DFT results

adlayer of NbCp on Si-terminated NbSi2(10-12), in-plane cell area 1.53 nm² by optB88-vdW//rev-vdW-DF2 (remark: not checked against measurements; the surface itself rearranges; may be far too high, as forms that rebuild the surface were set aside) => average formation energy per adsorbate at a coverage of 3.3 nm⁻², relative to bulk Nb and gas-phase CH4 and H2 3.84 eV, average formation energy per adsorbate at a coverage of 3.9 nm⁻², relative to bulk Nb and gas-phase CH4 and H2 4.08 eV
amorphous Al2O3 with 7.2 OH per nm², carrying the product of MoF6 → MoF5* + F* (with one of the surface's O pulled off it and onto the Mo in the product's settled form, so that the unit has no bond to the surface), reaction MoOF5* + H2 → MoHOF4* + HF, A = 1.11 nm² per cell by rev-vdW-DF2//r2SCAN+rVV10 (remark: not checked against measurements; one patch of a glass that a learned potential made; the precursor's own reaction is doubtful; the slab has a lower form) => surface reaction barrier starting from the adsorbed state 1.65 eV, TS energy relative to separated reactants 1.56 eV, ΔE, separated reactants → adsorbed products 0.61 eV, ΔE_rxn (separated reactants → separated products) 1.16 eV, energy required to desorb the gaseous product 0.55 eV
substrate-free Hf0.5Zr0.5O2 film with a thickness of 6 cation layers, cut parallel to the (001) plane of the polar Pca21 crystal, polar axis c, Hf and Zr in alternate planes, at +3% biaxial strain, with 1 × (OH⁻ added on the positive face and H⁺ added on the negative face) per 28 Å² cell by r2SCAN+rVV10 (remark: not checked against measurements; sensitive to the arrangement of H; the k-mesh can miss a band edge) => electron affinity from the bulk CBM at the positive polar surface 2.36 eV, bulk-referenced electron affinity (negative polarization face) 1.65 eV
aqueous equilibrium [Ag(NH3)3]⁺ + NH3 ⇌ [Ag(NH3)4]⁺ by ωB97M-V/SMD//B3LYP-D4 with 12 explicit outer waters (remark: this method missed its lab check; the method's mean absolute error on like measurements is 1.8 log units; a species often fell apart among outer waters) => log10 of the association constant at 25 °C 0.3, Δ_rG⦵(25 °C) -1.7 kJ/mol
As dangling bond with two Ga and one Al back bonds near the interface between Al2O3 and As-terminated GaAs(001), 1.0 Å into the GaAs from interface 2, the lower As-terminated (001) face of GaAs against Al2O3, total charge 0, reaction: As-H → bare As + H in a nearby bond by HISS + transition-state theory with a kT/h prefactor (remark: one path at one site in one model; the bonds that change differ from those named; the products have a lower arrangement; not checked against measurements) => log10(k_reverse [s⁻¹]) at 125 °C, incl. ZPE 5.9, log10(k_reverse [s⁻¹]) at 400 °C, incl. ZPE 9.0
Si(100)-(2×1), with one OH and one H on each dimer, and every OH on the same side of the row, band of the bend of OH bonded to Si (2 modes per cell) at the reacting site before the step O-H* + MoO2Cl2 → O-MoO2Cl* + HCl, 1.2 nm² cell by DFT-PBEsol (remark: not checked against measurements; rough, from few k-points) => integrated IR absorption intensity per cell, summed over both in-plane polarisations 250 km/mol
HCl adsorbed on bare Rh(111), coverage 1.01 per nm², reacted: split into Cl (on Rh) and H (on Rh), 1 Cl-H bond opened by r2SCAN+rVV10 (remark: this method missed its lab check; other products may be lower) => reactive adsorption energy from the gas (negative if exothermic) -2.08 eV
single adatom of Mo on the Ru(0001) substrate capped with one pseudomorphic Au layer by transition-state theory on RPBE with r2SCAN+rVV10's prefactor (remark: not checked against measurements; the added element's arrangement is assumed; only a scale, as the barrier is under 3 kT) => single-path hopping rate in the most favorable direction at 250 °C 9.5e+10 s⁻¹, single-path hopping rate in the most favorable direction at 400 °C 1.7e+11 s⁻¹
gas-phase dissociation SiBr(NMe2)3 → SiBr(NMe2)2 + NMe2 by PBE0-D3(BJ)//ωB97X-D3(BJ) (remark: not checked against measurements) => BDE at 0 K 3.93 eV
the reaction CH4* → CH3* + H* on Al/Ni-terminated NiAl(110) precovered with 5.3 CH3 per nm², 0.94 nm² cell by harmonic transition-state theory on rev-vdW-DF2 (remark: this method missed its lab check on clean surfaces' barriers) => log10 of the forward rate coefficient in s⁻¹ at 200 °C -3.5, log10 of the forward rate coefficient in s⁻¹ at 300 °C -1.0, log10 of the forward rate coefficient in s⁻¹ at 400 °C 0.7, log10 of the site-normalized backward rate constant in s⁻¹ at unit coverages, 300 °C 5.5, log₁₀ of the reaction probability per gas-surface collision at 300 °C, without blocking by the layer -12.3
SiO2 (amorphous), one HCl molecule, at the bottleneck of one simulation cell, within a ring of 7 Si and 7 O, centered 2.22 Å from the nearest atom of the unperturbed glass, shortest contact H···O 2.04 Å by r2SCAN+rVV10 (remark: not checked against measurements; a learned potential made the glass) => permeation barrier (highest point on the lowest-barrier path through the glass, relative to the free gas) 1.32 eV, overall diffusion barrier along the optimal minimum-energy path (MEP) through the glass, referenced to the lowest-energy site 1.78 eV, zero-point vibrational energy correction to the permeation barrier height 0.09 eV
gas-phase dissociative attachment (e + MoO2(OH) → OH + MoO2⁻) by CCSD(T)//ωB97X-D3(BJ) (remark: not checked against measurements; some of this molecule's thresholds have a large triples correction) => thermochemical reaction threshold ΔE(0 K) 2.87 eV
a-InGaZnO4 (low density, 5.53 g/cc), In atom (neighbours O at 2.08, 2.12, 2.16, 2.17, 2.27 and 2.58 Å; nearest metal Ga at 2.99 Å; 4.58 Å from the defect) at an O vacancy holding one H (charge 0; as H on metal; the missing O was bonded to 1 In, 1 Ga and 1 Zn; nearest metals Zn at 1.8 Å, In at 2.4 Å, Ga at 2.8 Å, In at 3.2 Å and Zn at 3.4 Å) by DFT (r2SCAN) (remark: a learned potential made the glass; it may ionize in a larger cell; this form is never the stable one in HSE06) => local s spin magnetization inside the PAW sphere 0.003 electrons, p-orbital spin population in the atom's PAW sphere 0.000 electrons, local d spin magnetization in the PAW sphere 0.000 electrons
dissociative electron attachment to gas-phase SF4Cl yielding Cl⁻ and SF4 by r2SCAN-D4//ωB97X-D3(BJ) (remark: not checked against measurements) => thermochemical reaction threshold ΔE(0 K) -2.98 eV
bare platinum(111), tricarbonyl(trimethylenemethane)ruthenium adsorbed on a full inhibitor layer of acetylacetone (enol) (bound by Hacac → C5H7O2* + ½ H2; 2.4 per nm²), 1.67 nm² supercell, gas pressure 10 Pa by transition-state theory on r2SCAN+rVV10 (remark: not checked against measurements; with estimated vibrations) => log10 of the equilibrium site occupancy (fraction of sites) by the intact molecule at 250 °C, neglecting reactions -7.9
niobium carbide (Fm-3m), point defect W(Nb), Δμ_i ≤ 0 and vacancy E_f ≥ 0 as the only bounds on the rich limits, no limits from other compounds by optB86b-vdW on r2SCAN geometries (remark: not checked against measurements) => W impurity formation energy in the Nb-rich limit, referenced to bulk W 0.40 eV, W impurity formation energy in the C-rich limit, referenced to bulk W 0.28 eV
wurtzite zinc oxide, point defect In(Zn) by r2SCAN with HSE06 band edges (remark: a further charge may be stable; this method missed its lab check) => highest stable charge q 1 e, lowest stable net charge 0.00 e
N segregated to the Σ3 (112)[1-10] coherent twin STGB in body-centred cubic Mo, interstitially segregated, 8.22 solute atoms per square nanometre by PBEsol + Landauer transport (remark: the same calculation in r2SCAN missed its lab check on pure metals' clean boundaries) => solute-induced increase in specific grain boundary resistance 0.41 fΩ m², ASR (area-specific resistance) 1.05 fΩ m², mean probability of electron backscattering at the interface 56.6 %, specific Landauer conductance (per unit area) 0.5380 ×10¹⁵ S/m²
the reaction Mo(N(CH3)2)3(NH)* → Mo(N(CH3)2)3N* + H* on Mo/N-terminated β-Mo2N(001) by r2SCAN+rVV10//rev-vdW-DF2 (remark: the same calculation in rev-vdW-DF2 missed its lab check) => transition-state energy relative to the adsorbed reactant 1.01 eV
single Rh adatom on freestanding single-layer h-BN with an N-centred tetravacancy (central N and its three neighbours removed), at its landing site by r2SCAN+rVV10 (remark: this method missed its lab check) => absolute out-of-plane displacement from the sheet mid-plane 0.02 Å
gaseous GeCl3(NMe2), name: trichloro(dimethylamino)germane by ωB97M-V//ωB97X-D3(BJ) => proportion of Cl 3p character in the extra electron's orbital in the optimised anion structure 42 %, proportion of Ge 4s character in the extra electron's orbital in the optimised anion structure 27 %, proportion of Ge 4p character in the extra electron's orbital in the optimised anion structure 17 %, proportion of N 2p character in the extra electron's orbital in the optimised anion structure 7 %, r_rms (added-electron orbital, anion at its optimized geometry) 2.2 Å
gas-phase dissociative attachment (e + Mn(CO)2 → CO + Mn(CO)⁻) by r2SCAN-D4//ωB97X-D3(BJ) (remark: not checked against measurements) => thermochemical reaction threshold ΔE(0 K) 1.12 eV
reaction of NH2OH, via its O atom, with the SiO2 cluster model Si(OH)F2-OSiH3 that breaks the Si–O bond in aqueous solution, 3 extra explicit H2O, [etchant] = 1 M, associative pathway by DLPNO-CCSD(T)/CBS//B3LYP-D4 plus ωB97M-V/SMD solvation (remark: this method missed its lab check) => ΔG(separated reactants → reactant complex) at 25 °C 14.4 kJ/mol, Gibbs energy of activation Δ‡G for TS1 measured from the isolated reactants (formation of the Si-O bond, 25 °C) 29.3 kJ/mol, free energy of intermediate 1 (adduct) at 25 °C with respect to the separated reactants 3.7 kJ/mol, Gibbs energy at 25 °C of the second transition state, where the silicon–oxygen bond forms, referenced to infinitely separated reactants 45.8 kJ/mol, Gibbs free energy of the second intermediate (adduct) relative to the separated reactants at 25 °C 41.4 kJ/mol, free energy at 25 °C of the third activated complex (3 hydrogen transfers) with the separated reactants taken as zero 77.9 kJ/mol
gas-phase reaction ZnHF → ZnH + F by a collision-limit estimate on CCSD(T)//PBE0-D3(BJ) (remark: not checked against measurements) => common logarithm of an upper bound on the high-pressure-limit rate constant in s⁻¹ at 200 °C -43.2, common logarithm of an upper bound on the high-pressure-limit rate constant in s⁻¹ at 300 °C -32.8, common logarithm of an upper bound on the high-pressure-limit rate constant in s⁻¹ at 400 °C -25.4